Computed values

We ran HSE06 ΔSCF on r2SCAN+rVV10 geometries on a Cl atom (in ClMoO2; bonded to Mo, and to Sn of the surface) of the adsorbed product of the step MoO2Cl2 → MoO2Cl* + Cl* on bare SnO2 rutile (110) surface (0.78 nm⁻² coverage) (remark: its lab check passed, but had no case like this; the product may have lower forms) and found that its EB(Cl 2p3/2) (adsorbate-free surface E_vac = 0, calibrated to one experimental line) is 205.63 eV.

We ran HSE06 ΔSCF on r2SCAN+rVV10 geometries on a Cl atom (in Cl3Si; bonded to Si) of reacted SiCl4 (split into Cl3Si (on Hf and O) and Cl (on Hf)) on hydroxyl-covered monoclinic HfO2(-111) with OH densities of 2.3 nm⁻² (terminal) and 2.3 nm⁻² (bridging) (0.76 nm⁻² coverage) (remark: its lab check passed, but had no case like this; other products may be lower) and found that its EB(Cl 2p3/2) (adsorbate-free surface E_vac = 0, calibrated to one experimental line) is 204.02 eV.

We ran r2SCAN ΔSCF on r2SCAN+rVV10 geometries on a Cl atom (bonded to Si of the surface; one of 2 alike) of intact adsorbed InCl3 on bare Si(100), with buckled dimers (p(2×2)) (coverage 0.85 per nm²) (remark: its lab check passed, but had no case like this; partly dissociated, with a bond stretched by over 18%; at best metastable, as a reacted form is lower) and found that its EB(Cl 2p3/2) (adsorbate-free surface E_vac = 0, calibrated to one experimental line) is 204.15 eV.

When an added Cl atom (bonded to 1 Si at 2.02 Å; 1.0 Å into the amorphous SiO2 from the interface) at a Si dangling bond (backed by two N and one O) with added Cl (charge 0; 0.1 Å into the amorphous SiO2 from the interface) in a stack of SiO2-on-Si3N4 structure is calculated with r2SCAN ΔSCF on HSE06 geometries (remark: atoms' shifts narrowly missed their lab check; one small model of the interface), the energy of the Cl 2p3/2 core level below the valence band maximum (VBM) of amorphous Si3N4, calibrated to a single measured line is 198.44 eV.

We ran PBEsol ΔSCF on r2SCAN+rVV10 geometries on a Cl atom (bonded to 3 Mo of the surface) of reacted Si(nPr)Cl3 (split into C3H7Cl2Si (on O) and Cl (on Mo)) on Mo(110)-(2×1) with 0.5 ML of O in threefold hollow sites (0.89 nm⁻² coverage) (remark: its lab check passed, but had no case like this; other products may be lower) and found that its Cl 2p3/2 binding energy (referenced to the Fermi level, calibrated to one measured line) is 199.20 eV.

We ran PBEsol ΔSCF on r2SCAN+rVV10 geometries on a Cl atom (bonded to Si; accepting an H bond from N; Cl-Si 2.21 Å) of intact adsorbed SiHCl3 on amorphous Si3N4 (NH2: 4.3 nm⁻², NH: 4.3 nm⁻²) (0.86 nm⁻² coverage) (remark: its lab check passed, but had no case like this; one small patch, and a learned potential made the glass; the surface is metastable, as it has a lower form) and found that its EB(Cl 2p3/2) (adsorbate-free surface E_vac = 0, calibrated to one experimental line) is 202.79 eV.

When a Cl atom (bonded to Al, and to Al of the surface) of intact adsorbed AlCl3 on a-Al2O3 (7.2 F/nm²) (0.90 nm⁻² coverage) is calculated with HSE06 ΔSCF on r2SCAN+rVV10 geometries (remark: its lab check passed, but had no case like this; one small patch, and a learned potential made the glass; the surface is metastable, as it has a lower form; a bond of the surface opens), the EB(Cl 2p3/2) (adsorbate-free surface E_vac = 0, calibrated to one experimental line) is 206.16 eV.

We ran HSE06 ΔSCF on r2SCAN+rVV10 geometries on a Cl atom (in BCl2; bonded to B; one of 2 alike) of reacted BCl3 (split into BCl2 (on O) and Cl (on Si)) on dried amorphous SiO2 surface with strained, exposed Si and a free OH density of 1.4 nm⁻² (0.69 nm⁻² coverage) (remark: its lab check passed, but had no case like this; one small patch, and a learned potential made the glass; the surface is metastable, as it has a lower form; other products may be lower) and found that its EB(Cl 2p3/2) (adsorbate-free surface E_vac = 0, calibrated to one experimental line) is 206.06 eV.

When a Cl atom (bonded to P; one of 3 alike) of intact adsorbed PCl3 on bare NiAl(110) (coverage 1.08 per nm²) is calculated with RPBE ΔSCF on r2SCAN+rVV10 geometries (remark: its lab check passed, but had no case like this; at best metastable, as a reacted form is lower), the Cl 2p3/2 binding energy (referenced to the Fermi level, calibrated to one measured line) is 199.06 eV.

We ran r2SCAN ΔSCF on r2SCAN+rVV10 geometries on a Cl atom (bonded to Mo) of intact adsorbed MoO2Cl2 on amorphous InGaZnO4 with 6.9 OH per nm² (coverage 0.86 per nm²) (remark: its lab check passed, but had no case like this; one small patch, and a learned potential made the glass; the surface is metastable, as it has a lower form; partly dissociated, with a bond stretched by over 18%; at best metastable, as a reacted form is lower; a bond of the surface opens) and found that its EB(Cl 2p3/2) (adsorbate-free surface E_vac = 0, calibrated to one experimental line) is 203.48 eV.

When a Cl atom (bonded to Mo, and to Zn of the surface; Cl-Mo 2.69 Å, Cl-surface Zn 2.34 Å) of intact adsorbed MoO2Cl2 on hydroxylated wurtzite ZnO(0001), with 5.6 bridging OH per nm² (coverage 0.92 per nm²) is calculated with PBEsol ΔSCF on r2SCAN+rVV10 geometries (remark: its lab check passed, but had no case like this; the slab has an unscreened polarization field; partly dissociated, with a bond stretched by over 18%; the slab's own field lowers the top's lines by roughly 0.2 eV against the substrate's; a bond of the surface opens), the EB(Cl 2p3/2) (adsorbate-free surface E_vac = 0, calibrated to one experimental line) is 201.96 eV.

When a Cl atom (in Cl2Si; bonded to Si) of reacted SiCl4 (split into Cl2Si (on Ru) and 2 × Cl (on Al and Ru)) on bare RuAl(110) (coverage 1.00 per nm²) is calculated with RPBE ΔSCF on r2SCAN+rVV10 geometries (remark: its lab check passed, but had no case like this; other products may be lower), the Cl 2p3/2 binding energy (referenced to the Fermi level, calibrated to one measured line) is 199.24 eV.